Computed values

| formula | system | functional | remark | surface stress along the cell's 7.14 Å edge (positive if tensile) [N/m] | surface stress perpendicular to the cell's 7.14 Å edge (positive if tensile) [N/m] | magnitude of the shear surface stress along the cell's 7.14 Å edge [N/m] |
|---|---|---|---|---|---|---|
| freestanding (111)-oriented Hf0.5Zr0.5O2 thin film 4 cation layers thick, cut from the ferroelectric orthorhombic Pca2_1 phase | polar axis c, Hf and Zr in alternate planes, with 4 H2O taken up on each face and 1 × (H⁺ taken off on the positive face and H⁺ added on the negative face) per 45 Å² cell | r2SCAN+rVV10 | not checked against measurements | 1.19 | 0.33 | 0.07 |